Simulation summary

Calculations on the reaction HF(g) → HF(surface, split or whole) on diamond(111), with one H on each top C atom, after adsorbing 2.3 HF per nm² (surface unit cell of 0.88 nm²) with (RPA+rSE)@PBEsol//r2SCAN+rVV10 (remark: r2SCAN+rVV10 missed its lab check on metals; a rebuilt layer, which a real surface needn't reach) yield a mean reaction energy (from zero up to this coverage) of 1.05 eV. With r2SCAN+rVV10, we obtain for the reaction N(g) → N(surface) on Nb(110) surface carrying 3.3 adsorbed nitrogen atoms per nm², with no termination before adsorption (surface unit cell of 0.92 nm²) (remark: this method missed its lab check) a mean reaction energy (from zero up to this coverage) of -7.91 eV.